Computed values

With HSE06 on r²SCAN geometries, we obtain for an O atom (bonded to 2 In and 2 Ga; 3.29 Å from the defect) at an O vacancy (charge 0; the missing O was bonded to 1 In, 1 Ga and 1 Zn; nearest metals Ga at 1.5 Å, Zn at 1.8 Å, In at 1.8 Å, In at 3.4 Å and Zn at 3.4 Å) in a-InGaZnO₄ (cooling rate 3 K/ps) (remark: such values missed their lab check; a learned potential made the glass; the sign means little, as η is near 1) a C_Q(¹⁷O) of 2.83 MHz.